{"formula": "triclinic ScBi2SbS6", "sg": "P1, triclinic", "xc": "DD-PBE0", "calculated bandgap energy [eV]": 2.3}
{"formula": "MgSn2Se3", "sg": "P-3m1", "xc": "DFT (PBEsol)", "D(E) averaged from about 0.2 eV below to about 0.2 eV above EF [states/eV per atom]": 0.035}
{"formula": "trigonal ZrP2O6F2", "sg": "P-3m1, trigonal", "xc": "HSE06+D3(BJ)", "elastic constant C33 [GPa]": 18.54, "elastic constant C44 [GPa]": 26.00, "isotropic Poisson ratio (VRH)": 0.193}
{"formula": "monoclinic SnMo2S5Se", "sg": "Cm, monoclinic", "case": "-3% biaxial strain in the (001) plane", "xc": "r2SCAN+rVV10", "longest center-to-vertex distance in the Mo coordination polyhedron [angstrom]": 2.784, "(001) out-of-plane strain [%]": 1.988}
{"formula": "triclinic Zn2Cd2SeS3", "sg": "P1, triclinic", "xc": "DFT (PBEsol)", "average electron effective mass [m_e]": 0.11}
{"formula": "B2NP", "sg": "Pmc21", "xc": "r2SCAN+D3(BJ)", "E_form [eV atom⁻¹]": -0.5}
{"formula": "cubic Mg3GaO", "sg": "Pm-3m, cubic", "xc": "DFT (PBEsol)", "D(E) averaged from about 0.2 eV below to about 0.2 eV above EF [states/eV per atom]": 0.291, "G_VRH [GPa]": 41.64, "aggregate Young's modulus Y (VRH) [GPa]": 104.8, "elastic constant C11 [GPa]": 103.6, "elastic constant C12 [GPa]": 56.75, "elastic constant C44 [GPa]": 61.16}
{"formula": "monoclinic AlScO3", "sg": "P2_1/m, monoclinic", "xc": "r2SCAN meta-GGA", "E_form [eV atom⁻¹]": -3.5}
{"formula": "rhombohedral Cd7Se3Te4", "sg": "R3m, rhombohedral", "xc": "Stillinger-Weber (force field)", "G_VRH [GPa]": 23.58, "aggregate Young's modulus Y (VRH) [GPa]": 60.58, "elastic constant C11 [GPa]": 80.34, "elastic constant C12 [GPa]": 31.34, "elastic constant C13 [GPa]": 28.51, "elastic constant C33 [GPa]": 84.12}
{"formula": "cubic nickel digermanide (NiGe2)", "sg": "Fm-3m, cubic", "xc": "OFR2", "atomic volume [A^3/atom]": 15}
{"formula": "cubic NiAlSb", "sg": "F-43m, cubic", "xc": "DFT-LDA", "E_form [eV atom⁻¹]": -0.4}
{"formula": "rhombohedral ordered W1.5Mo1.5Al", "sg": "R32, rhombohedral", "xc": "rev-vdW-DF2", "D(E) averaged from about 0.2 eV below to about 0.2 eV above EF [states/eV per atom]": 0.452}
{"formula": "rhombohedral Ba8NiPt3", "sg": "R-3m, rhombohedral", "xc": "SevenNet-0 (machine-learned potential)", "E_form [eV atom⁻¹]": -0.6}
{"formula": "SO3", "sg": "P21/c", "case": "+4.5% shear strain between [001] and [010]", "xc": "SevenNet-l3i5+D3(BJ) (machine-learned potential)", "softest optical mode frequency at q = 0 (negative if unstable) [1/cm]": 35.54}
{"formula": "rhombohedral Ca3ZnV2O8", "sg": "R-3m, rhombohedral", "xc": "PET-OMat-S (machine-learned potential)", "remark": "doubtful: the cell and its end members may not have kept one structure", "mixing energy relative to Ca2VO4 and Zn2VO4 in the Fd-3m structure [meV/atom]": 16.75}
{"formula": "orthorhombic InGaAlAs3", "sg": "C222_1, orthorhombic", "xc": "DFT (PBEsol)", "hole eff. mass (directional harmonic avg.) [m_e]": 0.104}